Cd2GeSe4 (I-4) by r2SCAN → electron effective mass m* 0.15 mₑ
orthorhombic MgHgCd2Se4 (#25) by r2SCAN → electron effective mass m* 0.11 mₑ
tetragonal Hg4BeTe5 (#82) by r2SCAN (remark: doubtful: the gap is so narrow that the bands may be inverted) → electron effective mass m* 0.02 mₑ
rhombohedral SrBaSbCl (#160) by TASK → electron effective mass m* 0.46 mₑ
HgZn3Te4 (Pmm2) by PBEsol → electron effective mass m* 0.05 mₑ
tetragonal In3Hg2Li3Te8 (#81) by SCAN+rVV10 → electron effective mass m* 0.12 mₑ
monoclinic Bi3Mg2As (#5) by r2SCAN → electron effective mass m* 0.08 mₑ
trigonal HgCd5Te6 (#157) by r2SCAN → electron effective mass m* 0.08 mₑ
monoclinic BiInLi2Te4 (#10) by HSE06 (remark: doubtful: the gap is so narrow that the bands may be inverted) → electron effective mass m* 0.32 mₑ
tetragonal HgCuAgSiS4 (#82) by PBEsol → electron effective mass m* 0.11 mₑ
rhombohedral AgScSSe (#160) by PBEsol → electron effective mass m* 0.68 mₑ
rhombohedral Ba3SiSe4O (#160) by AK13 → electron effective mass m* 0.80 mₑ
monoclinic Zn2Si2P3Sb (#5) by mTASK (remark: doubtful) → electron effective mass m* 0.33 mₑ
cubic SnIrTa (#216) by PBEsol → electron effective mass m* 0.27 mₑ
Cs2MgPbSe2S2 (C2) by TASK → electron effective mass m* 2.27 mₑ
Mg2ScNbO6 (R3) by optB86b-vdW → electron effective mass m* 2.15 mₑ
triclinic Ga3AlIn2N6 (#1) by HSE06 → electron effective mass m* 0.18 mₑ
orthorhombic Zn5S4Se (#44) by r2SCAN → electron effective mass m* 0.18 mₑ
cubic VLi3Te4 (#215) by LAK → electron effective mass m* 1.93 mₑ
FrLiCdTeSe (C2221) by r2SCAN → electron effective mass m* 0.19 mₑ
orthorhombic Rb4Br3I (#65) by PBEsol → electron effective mass m* 0.35 mₑ
orthorhombic Zn2MgS2Se (#44) by PBEsol → electron effective mass m* 0.17 mₑ
Cu2CdSiSe4 (I-42m) by TASK → electron effective mass m* 0.16 mₑ
hexagonal BaLiAs (#194) by WC (remark: doubtful) → electron effective mass m* 0.36 mₑ
tetragonal Zn2PAt (#122) by r2SCAN → electron effective mass m* 0.12 mₑ
HgZn3S2Se2 (Cmm2) by r2SCAN → electron effective mass m* 0.12 mₑ
trigonal Zn2HgMgS4 (#156) by HSE06 → electron effective mass m* 0.20 mₑ
orthorhombic NbTaLi2O6 (#38) by revTPSS (remark: doubtful) → electron effective mass m* 2.77 mₑ
orthorhombic Zn4CaSeTe4 (#44) by r2SCAN+D3(BJ) → electron effective mass m* 0.16 mₑ
tetragonal KHBr2 (#140) by LDA → electron effective mass m* 0.31 mₑ
Rb2K2SeS (Pmn21) by r2SCAN → electron effective mass m* 0.30 mₑ
Rb4SSe (P4/mmm) by r2SCAN → electron effective mass m* 0.34 mₑ